DFT results

With RPBE+D3, we obtain for Bi2InSbTe6 (No. 6) (remark: doubtful: the gap is so narrow that the bands may be inverted) an electron effective mass of 0.20 electron masses.

Calculations on an isolated sheet of Hf3S4Se2 (No. 8) (2 layers) with r2SCAN meta-GGA (remark: doubtful) yield an electron effective mass of 0.42 electron masses.